Simulation summary

Within r2SCAN, Ta<sub>2</sub>Mo in I4/mmm is found to have a calculated density of 14.83 g cm⁻³, an energy relative to the most stable decomposition products of -2 meV per atom, an E<sub>coh</sub> of 7.29 eV atom⁻¹ and a DOS(E<sub>F</sub>) of 0.92 per eV per atom. Within r²SCAN+rVV10, Pd5Te2 in C2/m is found to have a calculated density of 10.81 g cm⁻³, an energy relative to the most stable decomposition products of 27 meV per atom, an E<sub>coh</sub> of 4.15 eV atom⁻¹ and a DOS(E<sub>F</sub>) of 0.51 per eV per atom. Within r²SCAN+rVV10, Pb<sub>2</sub>Te<sub>3</sub> in C2/c is found to have a calculated density of 7.78 g cm⁻³, an energy relative to the most stable decomposition products of 78 meV per atom and an E<sub>coh</sub> of 3.06 eV atom⁻¹. Within r2SCAN, LaNi2GeAs in P4/nmm is found to have a calculated density of 7.95 g cm⁻³, an energy relative to the most stable decomposition products of 35 meV per atom, an E<sub>coh</sub> of 4.84 eV atom⁻¹ and a DOS(E<sub>F</sub>) of 0.48 per eV per atom. Within r2SCAN, Mn<sub>2</sub>AlB<sub>4</sub> in Immm is found to have a calculated density of 5.09 g cm⁻³, an energy relative to the most stable decomposition products of 53 meV per atom, an E<sub>coh</sub> of 5.22 eV atom⁻¹ and a DOS(E<sub>F</sub>) of 0.21 per eV per atom. LaPd<sub>2</sub>GeSb in P4/nmm was studied in r²SCAN+rVV10, where its calculated density equals 8.71 g cm⁻³, its energy relative to the most stable decomposition products equals -34 meV per atom, its E<sub>coh</sub> equals 4.96 eV atom⁻¹ and its DOS(E<sub>F</sub>) equals 0.38 per eV per atom. Ti<sub>2</sub>ZnIn in P4/mmm was studied in PBEsol, where its calculated density equals 6.89 g cm⁻³, its energy relative to the most stable decomposition products equals 10 meV per atom and its DOS(E<sub>F</sub>) equals 1.11 per eV per atom. Gd4SiS3 in R-3m was studied in r2SCAN, where its calculated density equals 6.79 g cm⁻³, its energy relative to the most stable decomposition products equals 63 meV per atom, its E<sub>coh</sub> equals 5.60 eV atom⁻¹ and its DOS(E<sub>F</sub>) equals 0.29 per eV per atom. Within r²SCAN+U, Y<sub>2</sub>NiMnO<sub>6</sub> in P2<sub>1</sub>/c is found to have a calculated density of 5.93 g cm⁻³ and an energy relative to the most stable decomposition products of -33 meV per atom. Zn5O2(AsO4)2 in P-1 was studied in r²SCAN+U, where its calculated density equals 5.25 g cm⁻³ and its energy relative to the most stable decomposition products equals 38 meV per atom. MnPtAl in P63/mmc was studied in r2SCAN, where its calculated density equals 10.30 g cm⁻³, its energy relative to the most stable decomposition products equals -15 meV per atom, its E<sub>coh</sub> equals 4.99 eV atom⁻¹ and its DOS(E<sub>F</sub>) equals 0.31 per eV per atom. La<sub>3</sub>Pt<sub>4</sub>In<sub>7</sub> in C2/m was studied in r2SCAN, where its calculated density equals 10.24 g cm⁻³, its energy relative to the most stable decomposition products equals 10 meV per atom, its E<sub>coh</sub> equals 4.55 eV atom⁻¹ and its DOS(E<sub>F</sub>) equals 0.49 per eV per atom. Within r²SCAN+rVV10, Cs<sub>3</sub>Ag<sub>3</sub>As<sub>2</sub> in R-3m is found to have a calculated density of 5.63 g cm⁻³, an energy relative to the most stable decomposition products of -41 meV per atom and an E<sub>coh</sub> of 2.69 eV atom⁻¹. Within r²SCAN+rVV10, NaZn<sub>2</sub>AlS<sub>4</sub> in Pmn2<sub>1</sub> is found to have a calculated density of 3.06 g cm⁻³, an energy relative to the most stable decomposition products of 43 meV per atom and an E<sub>coh</sub> of 3.72 eV atom⁻¹. Nb<sub>8</sub>Ru in Fmmm was studied in r²SCAN+rVV10, where its calculated density equals 9.02 g cm⁻³, its energy relative to the most stable decomposition products equals 9 meV per atom, its E<sub>coh</sub> equals 6.88 eV atom⁻¹ and its DOS(E<sub>F</sub>) equals 0.96 per eV per atom. Within r2SCAN, Ta<sub>3</sub>B<sub>2</sub> in P4/mbm is found to have a calculated density of 14.92 g cm⁻³, an energy relative to the most stable decomposition products of -32 meV per atom, an E<sub>coh</sub> of 7.99 eV atom⁻¹ and a DOS(E<sub>F</sub>) of 0.24 per eV per atom. In experiments on it, the density is 15 g/cm³ (X-ray). Ca<sub>4</sub>Cu in Cmcm was studied in r2SCAN, where its calculated density equals 2.10 g cm⁻³. La<sub>2</sub>S<sub>3</sub> in P2<sub>1</sub>/m was studied in r2SCAN, where its calculated density equals 4.53 g cm⁻³, its energy relative to the most stable decomposition products equals 37 meV per atom and its E<sub>coh</sub> equals 5.82 eV atom⁻¹. Experimentally, La2S3 (phase not stated) has a density of 4.911 g/cm³ and a cohesive energy of 6.04 eV per atom (heats of formation). TiS in P-6m2 was studied in r2SCAN, where its calculated density equals 4.45 g cm⁻³, its energy relative to the most stable decomposition products equals -124 meV per atom and its DOS(E<sub>F</sub>) equals 0.146 per eV per atom. Measurements on TiS (hexagonal, P63/mmc) find a density of 4.46 g/cm³ (theoretical density). NaMnCl<sub>4</sub> in P2/c was studied in r²SCAN+rVV10, where its calculated density equals 2.65 g cm⁻³, its energy relative to the most stable decomposition products equals 15 meV per atom and its E<sub>coh</sub> equals 3.28 eV atom⁻¹. Within r2SCAN, Hf<sub>4</sub>Al<sub>2</sub>CN in P-3m1 is found to have a calculated density of 10.26 g cm⁻³, an energy relative to the most stable decomposition products of 55 meV per atom and a DOS(E<sub>F</sub>) of 0.37 per eV per atom. Within r2SCAN, Ba<sub>4</sub>CaZr<sub>5</sub>O<sub>15</sub> in P4/mmm is found to have a calculated density of 5.82 g cm⁻³, an energy relative to the most stable decomposition products of 40 meV per atom and an E<sub>coh</sub> of 6.81 eV atom⁻¹. YSc<sub>3</sub>S<sub>6</sub> in P2<sub>1</sub>/m was studied in r²SCAN+rVV10, where its calculated density equals 3.43 g cm⁻³, its energy relative to the most stable decomposition products equals 14 meV per atom and its E<sub>coh</sub> equals 5.80 eV atom⁻¹. Within r2SCAN, ThAuSi in P-6m2 is found to have a calculated density of 11.36 g cm⁻³, an energy relative to the most stable decomposition products of -27 meV per atom, an E<sub>coh</sub> of 5.51 eV atom⁻¹ and a DOS(E<sub>F</sub>) of 0.76 per eV per atom. Within r2SCAN, Sr<sub>3</sub>Au<sub>4</sub>Sn<sub>4</sub> in Immm is found to have a calculated density of 8.59 g cm⁻³, an energy relative to the most stable decomposition products of 46 meV per atom, an E<sub>coh</sub> of 3.58 eV atom⁻¹ and a DOS(E<sub>F</sub>) of 0.40 per eV per atom. Y2BeAlBO7 in P21 was studied in r2SCAN, where its calculated density equals 4.44 g cm⁻³, its energy relative to the most stable decomposition products equals -1 meV per atom and its E<sub>coh</sub> equals 6.90 eV atom⁻¹. Within r²SCAN+rVV10, HfSiO4 in I41/amd is found to have a calculated density of 6.99 g cm⁻³, an energy relative to the most stable decomposition products of -50 meV per atom and an E<sub>coh</sub> of 7.33 eV atom⁻¹. As measured, it has a density of 6.97 g/cm³ (hafnon (zircon type)). Gd<sub>3</sub>InO<sub>6</sub> in R-3 was studied in r²SCAN+rVV10, where its calculated density equals 7.60 g cm⁻³, its energy relative to the most stable decomposition products equals 8 meV per atom and its E<sub>coh</sub> equals 6.56 eV atom⁻¹. Ba<sub>4</sub>In<sub>2</sub>Te<sub>2</sub>Se<sub>5</sub> in P4/mbm was studied in r²SCAN+rVV10, where its calculated density equals 5.65 g cm⁻³, its energy relative to the most stable decomposition products equals -13 meV per atom and its E<sub>coh</sub> equals 4.24 eV atom⁻¹. CaFe2O4-type BaLa<sub>2</sub>O<sub>4</sub> was studied in r2SCAN, where its calculated density equals 6.34 g cm⁻³, its energy relative to the most stable decomposition products equals -13 meV per atom and its E<sub>coh</sub> equals 6.47 eV atom⁻¹. LuTa<sub>3</sub>O<sub>9</sub> in P2<sub>1</sub> (spin-unpolarized) was studied in r2SCAN, where its calculated density equals 9.06 g cm⁻³ and its E<sub>coh</sub> equals 7.42 eV atom⁻¹. Ba<sub>8</sub>In<sub>2</sub>Ga in C2/m was studied in r2SCAN, where its calculated density equals 4.60 g cm⁻³, its energy relative to the most stable decomposition products equals 0 meV per atom, its E<sub>coh</sub> equals 2.52 eV atom⁻¹ and its DOS(E<sub>F</sub>) equals 0.53 per eV per atom.